{"formula": "TaTiMo2", "sg": "Cmmm", "xc": "r2SCAN+D3(BJ)-ATM", "ΔEf [eV/atom]": -0.1}
{"formula": "scandium palladium nitride (Sc3PdN)", "sg": "I4/mcm, #140", "xc": "SCAN+rVV10", "remark": "doubtful: it includes the strain energy of another functional's geometry", "ΔEf [eV/atom]": -1.4}
{"formula": "Na2SiSeO6", "sg": "R3, #146", "xc": "r2SCAN+D3(BJ)", "ΔEf [eV/atom]": -1.8}
{"formula": "AlB2-type zirconium boride", "xc": "HSE06 hybrid DFT", "ΔEf [eV/atom]": -1.1, "measured": "formation enthalpy = -78 kcal/mol (hexagonal)"}
{"formula": "V-Ru compound V3Ru", "sg": "Immm, #71", "xc": "optB88-vdW", "ΔEf [eV/atom]": -0.3}
{"formula": "Sn2TaSe4Te2", "sg": "C2/m, #12", "xc": "DFT-LDA", "remark": "doubtful: it includes the strain energy of another functional's geometry", "ΔEf [eV/atom]": -0.3}
{"formula": "VSn3S5Se3", "sg": "Pm", "xc": "r2SCAN+rVV10", "ΔEf [eV/atom]": -0.6}
{"formula": "silver copper oxide (AgCuO2)", "sg": "Pmna, #53", "xc": "DFT (PBEsol)", "ΔEf [eV/atom]": -0.4}
{"formula": "Sr2AgAu4Sb3", "sg": "P-4m2", "xc": "PET-MAD-S 1.6 (machine-learned potential)", "ΔEf [eV/atom]": -0.6}
{"formula": "Cd-Y-Ag compound CdY2Ag", "sg": "P4/mmm, #123", "xc": "PET-OMat-S (machine-learned potential)", "ΔEf [eV/atom]": -0.4}
{"formula": "TiPt2S2Se4", "sg": "P3m1", "xc": "rVV10", "ΔEf [eV/atom]": -0.6}
{"formula": "In2Al2SbAs3", "sg": "Cm, #8", "xc": "PET-OMat-S+D3(BJ) (machine-learned potential)", "ΔEf [eV/atom]": -0.2}
{"formula": "ordered Mg0.75Cd0.25O", "sg": "Pmmm, #47", "xc": "DFT-LDA", "ΔEf [eV/atom]": -2.5}
{"formula": "Hg2OTe", "sg": "Cm", "xc": "HSE06 hybrid DFT", "remark": "doubtful: it includes the strain energy of another functional's geometry", "ΔEf [eV/atom]": -0.1}
{"formula": "Ga4N2PAs", "sg": "Pmm2, #25", "xc": "r2SCAN meta-GGA", "ΔEf [eV/atom]": -0.3}
{"formula": "CsRbK2I4", "sg": "P2/m", "xc": "r2SCAN meta-GGA", "ΔEf [eV/atom]": -1.8}
{"formula": "zirconium tantalum carbide (ZrTa2C)", "sg": "P63/mmc, #194", "xc": "SCAN+rVV10", "remark": "doubtful: it includes the strain energy of another functional's geometry", "ΔEf [eV/atom]": -0.3}
{"formula": "Mg-Rh-Cu compound MgRhCu2", "sg": "P4/mmm, #123", "xc": "WC", "ΔEf [eV/atom]": -0.2}
{"formula": "Cd2HgS2Te", "sg": "P3m1, #156", "xc": "MS1", "ΔEf [eV/atom]": -0.4}
{"formula": "Y2ZrRh3", "sg": "P-3m1", "xc": "BLYP", "remark": "doubtful: it includes the strain energy of another functional's geometry", "ΔEf [eV/atom]": -0.9}
{"formula": "Zr-In compound Zr4In3", "sg": "P6/mmm, #191", "xc": "HSE06 hybrid DFT", "ΔEf [eV/atom]": -0.4}
{"formula": "lanthanum copper oxide (La4Cu2O)", "sg": "I4/mmm, #139", "xc": "r2SCAN meta-GGA", "ΔEf [eV/atom]": -0.9}
{"formula": "Zn4SeS3F4", "sg": "P1", "xc": "DFT (PBEsol)", "ΔEf [eV/atom]": -1.3}
{"formula": "Pb2HgSeS2", "sg": "C2/c", "xc": "vdW-DF3-opt1", "remark": "doubtful: it includes the strain energy of another functional's geometry", "ΔEf [eV/atom]": -0.4}